Simulation summary

GaF3(01-12) at its fivefold site, ligand transfer F* + SiCl4 → Cl* + SiFCl3, which hands Cl to a top Ga atom (originally bonded to 5 F; already with 2 Cl in place of as many F), periodic surface cell, 2.01 nm² in area | HSE06-D3(BJ)//r2SCAN+rVV10 (remark: not checked against measurements; other bonds change too; the ligand ends on another atom) | net reaction energy including product desorption, relative to the separated reactants: -0.83 eV | desorption energy of the gaseous reaction product: 0.08 eV
β-gallium sesquioxide, O_i-Ge_Ga, charge 0, spin 1/2, on the Ga site with 4 O at a mean 1.84 Å, about C1 symmetry, nucleus: Ga with 6 O at 1.94 to 2.10 Å, 2.9 Å from the atom with the most spin | PBEsol on HSE06 geometries (remark: this charge is never the stable one) | ⁶⁹Ga nuclear quadrupole coupling eQV_zz/h: 11.8 MHz | Voronoi spin population of the atom: -0.003 electrons
plasma-free ALD of Cu metal on Cu(111) with [CuCl]3 and CH3CH(CH3)OH, doses: 10 Pa for 2 s then 100 Pa for 10 s, with 5 s purges | a mean-field microkinetic model on optB88-vdW//rev-vdW-DF2 (worse than guessing on published processes) (remark: this model missed its lab check; growth may be false or begin too cold, as the functionals may put it too far downhill; no growth of Cu) | net Cu deposition per ALD cycle at 100 °C: 0.00 atoms/nm² | net Cu deposition per ALD cycle at 200 °C: 0.00 atoms/nm² | net Cu deposition per ALD cycle at 300 °C: 0.00 atoms/nm² | net Cu deposition per ALD cycle at 400 °C: 0.00 atoms/nm²
zircon-type hafnium(IV) silicate, Si_Hf-N_O, charge -1, atom: O with 2 Si at 1.64 to 1.74 Å and 1 Hf at 2.17 Å, 1.7 Å from the defect | HSE06 ΔSCF on r2SCAN geometries (remark: such values missed their lab check) | EB(O 1s) − EB(O 1s, perfect crystal): 0.83 eV
the product complex of the gas-phase ligand exchange WOF4 + AlI3 → WOF3I + AlFI2, singlet | PW6B95-D3(BJ)//ωB97X-D3(BJ) (ωB97X-V for some structures) (remark: not checked against measurements) | enthalpy relative to the separated reactants at 298 K: -122.0 kJ mol⁻¹
hydroxylated bixbyite Y2O3(111), with 3.1 bridging OH per nm², after adsorbing 2.1 HCl per nm², reaction HCl(g) → HCl(surface, split or whole), 1.94 nm² cell | r2SCAN+rVV10 (remark: not checked against measurements; a rebuilt layer, which a real surface needn't reach) | mean reaction energy between zero coverage and this coverage: -2.63 eV | average reaction energy from 1.0 per nm² to this coverage: -2.48 eV
pristine Ta-terminated θ-TaN (0001) surface, ordered monolayer of the thiol C18H38S (R-SH → RS* + ½ H2, R = octadecyl), 4.48 molecules per square nanometre, with 1 in the computational cell | r2SCAN+rVV10 on rev-vdW-DF2 geometries (remark: not checked against measurements; the uncoated surface has a lower, rebuilt form) | ΔE_rxn per molecule (vs uncoated surface + gas, negative if favourable): -4.71 eV
short-circuited NiSi2(111)/Ga0.67Sc0.33N(0001)/NiSi2(111) capacitor with a wurtzite film and Si-terminated electrodes, 8-cation-plane film, zigzag-chain ordered alloy, fluorite NiSi2 electrodes strained in-plane to match the film, sharp interfaces, single domain | RPBE on r2SCAN+rVV10 geometries (remark: not checked against measurements) | out-of-plane electric field E_film (negative if opposed to the polarization P): -0.4 MV/cm
CoSi (cobalt monosilicide) (space group P2_13), B20 structure, relaxed shear on (001) along [010] | DFT-PBEsol (remark: not checked against measurements) | shear strain (engineering) at peak stress: 16.6 %
WCl5/r-TiO2(110) (clean), 0.87 intact molecules per nm² | rev-vdW-DF2//r2SCAN+rVV10 (remark: not checked against measurements; the gap nearly closes, so it's sensitive to the cell and method; depends on the slab's thickness; at best metastable, as a reacted form is lower in r2SCAN+rVV10) | E_ads (negative for stable adsorption): -1.29 eV
MgO (magnesium monoxide), Pd_Mg center, 1×10²⁰ cm⁻³ of defects in the +2 charge state, neglecting phonon-carrier scattering | HSE06 (partly with r2SCAN force constants) + T-matrix and Boltzmann transport (remark: the same calculation in r2SCAN missed its lab check on dopants that give free carriers; the defect's scattering is probably a little low) | κL (300 K, defect IFC perturbation only): 47.8 W/m-K
Ge4Se3S (space group P-1), Nb on Ge's site, an ordered alloy, on the 2i site with 1 S + 2 Se neighbours at a mean 2.53 Å | r2SCAN+rVV10 (remark: the spin is unsure) | no. of unpaired electrons for defect charge +2: 1 | no. of unpaired electrons for defect charge +1: 2 | no. of unpaired electrons for defect charge 0: 3 | no. of unpaired electrons for defect charge -1: 2 | no. of unpaired electrons for defect charge -2: 1 | local magnetic moment on the Nb atom in charge state +2, within its PAW sphere: 0.76 μB
rutile-phase GeO2 (space group P42/mnm) with 2.08% of the O atoms replaced by H (1.5×10²¹ cm⁻³), periodic dopants in charge state q = 0, undoped lattice parameters from r2SCAN, w/o SOC | DFT-r2SCAN (remark: not checked against measurements) | EF − EC (rigid-band approximation, undoped host at the same electron concentration): 1.286 eV | Fermi-level DOS of the undoped crystal in the rigid-band approximation (RBA) at the same electron density n: 2.3e+21 per eV per cm³
reaction Rh(hfac)(CO)2* → Rh(CO)2* + hfac* on Rh(111) precovered with 4.5 C2H5 per nm², 1.57 nm² cell, hfac: hexafluoroacetylacetonate | harmonic transition-state theory on optB88-vdW//rev-vdW-DF2 (remark: the same calculation in rev-vdW-DF2 missed its lab check on clean surfaces' barriers; may be too fast, as any rise to the separated fragments isn't counted) | log10 k_fwd (s⁻¹) at 200 °C: -9.8 | log10 k_fwd (s⁻¹) at 300 °C: -6.0 | log10 k_fwd (s⁻¹) at 400 °C: -3.4 | log10 of the reactive uptake coefficient at 300 °C, excluding site blocking by the layer: -4.4
Ru(0001) (clean), band of the symmetric Ru-C stretch of CH3 bonded to three Ru (one mode per cell) at the reacting site before the step Me* + H* → CH4 (earlier: CH4 dissociates at a bond to H), computational cell 1.0 nm² in area | r2SCAN+rVV10 (remark: such values missed their lab check in r2SCAN+rVV10) | ω_harm: 385 cm-1 | harmonic wavenumber after deuteration (H → D): 365 cm-1
WC (tungsten monocarbide) (space group P-6m2), WC-type, (0001)[1-100] shear under constant 2 GPa hydrostatic tension, other stress components relaxed, stress and strain relative to the hydrostatic state | DFT-r2SCAN | τ_true at shear strain γ = 1.4%: 4.37 GPa | τ_true at shear strain γ = 3.5%: 10.8 GPa | τ_true at shear strain γ = 7%: 21.1 GPa | τ_true at shear strain γ = 10.5%: 29.8 GPa | τ_true at shear strain γ = 12.2%: 33.0 GPa | τ_true at shear strain γ = 14%: 35.2 GPa
a free-standing (111) film of 6 cation layers cut from polar orthorhombic (Pca21) Hf0.5Zr0.5O2, polar axis c, Hf and Zr in alternate planes, with 1 × (OH⁻ added on the positive face and H⁺ added on the negative face), doped with 1 Ti for Hf per 45 Å² cell, dopants in the middle layers | r2SCAN+rVV10 (remark: not checked against measurements; sensitive to the arrangement of H; its sign can depend on which middle layer the dopants took) | vacuum-level step change ΔΔE_vac (doped minus undoped, positive minus negative side of the polarisation): -0.06 eV
amorphous phase of In-Ga-Zn-O with 1:4:1 cation stoichiometry, O atom (neighbours Ga at 1.84 Å (which has 4 O), Ga at 1.84 Å (4 O), Zn at 1.96 Å (5 O)), 1 eV broadening applied, energies calibrated with the experimental ZnO peak, for defect-free quenched realization 6 after reorganising to a lower-energy structure | r2SCAN with a full core hole (remark: such values missed their lab check; a learned potential made the glass) | O K-edge onset energy (σ = 0.25 Mb): 532.81 eV | O K-edge XAS intensity-weighted average energy (IWAE, 528–548 eV): 538.77 eV | oxygen K-edge absorption peak energy (1st of 2 peaks): 535.2 eV | O K-edge XAS peak position (peak 2 of 2): 545.9 eV
amorphous phase of In-Ga-Zn-O with 5:1:6 cation stoichiometry, 36 Zn atoms, pristine, quenched model 7 | DFT-r2SCAN (remark: not checked against measurements; a learned potential made the glass) | rms deviation of per-atom initial-state Zn 1s shifts from their mean: 0.26 eV | minimum initial-state ΔBE(Zn 1s) referenced to the average BE: -0.68 eV | largest upward shift of the Zn 1s core-level binding energy from its site-averaged value (initial-state model): 0.60 eV
the reaction ScCp2Cl* → ScCpCl* + (Cp)* on Al/Sc-terminated Al3Sc(111) precovered with 2.5 (Cp) per nm², 2.03 nm² cell | harmonic transition-state theory on rev-vdW-DF2 (remark: this method missed its lab check on clean surfaces' barriers; the path may rise further; a lower path may have been missed; only an estimate, as no saddle converged; may be too fast, as any rise to the separated fragments isn't counted; DFT didn't follow the whole path) | log10 of the reactive uptake coefficient at 300 °C, excluding site blocking by the layer: -7.3
m-zirconium(IV) oxide, Pt_Zr center, charge +2, spin 1, about C1 symmetry, nucleus: Zr with 7 O at 2.05 to 2.28 Å, 3.72 Å from the atom with the most spin | DD-PBE0 on HSE06 geometries (remark: not checked against measurements; a lower, rearranged state exists) | ⁹¹Zr quadrupole coupling constant CQ: -19.1 MHz
the gas-phase protolysis TiBr4 + CH3SH → Ti(CH3S)Br3 + HBr | PBE0-D3(BJ)//ωB97X-D3(BJ) (remark: the same calculation in ωB97M-V missed its lab check on activation energies) | enthalpy of the singlet transition state relative to the separated reactants at 298 K: 57.9 kJ mol⁻¹
aqueous-phase reaction of HF2⁻ with Ge(GeH3)(OH)2-GeH3 (Ge cluster model) that breaks the Ge-Ge bond, etchant at 1 mol/L, no additional explicit waters, associative path | LC-ωPBE-D3(BJ)/SMD//B3LYP-D4 (remark: this method missed its lab check; with so few waters the separated reactants lie too high, so the etchant seems too reactive) | ΔG of the reactant complex vs. separated reactants (25 °C): 9.7 kJ mol⁻¹ | Gibbs free energy of the first transition state (Ge-F bond formation) relative to the separated reactants at 25 °C: 61.7 kJ mol⁻¹ | ΔG of the first intermediate (adduct) vs. separated reactants at 25 °C: 33.3 kJ mol⁻¹ | free energy of intermediate 2, with the bond cleaved and a new group on the centre, relative to the isolated reactants at 25 °C: 113.4 kJ mol⁻¹ | Gibbs free energy of TS3 (2 H transfers) relative to the separated reactants at 25 °C: 116.7 kJ mol⁻¹ | ΔG(separated reactants → product complex) at 25 °C: -11.1 kJ mol⁻¹
tetragonal strontium titanium trioxide, Mn_Ti center, -2 charge state, S = 5/2, near-Ci symmetry | r2SCAN on HSE06 geometries (remark: some of the distortion may be the host's own) | spin population summed over all Mn atoms: 4.38 electrons | spin population summed over all O atoms: 0.29 electrons | spin population summed over all Sr atoms: 0.00 electrons | spin population summed over all Ti atoms: 0.34 electrons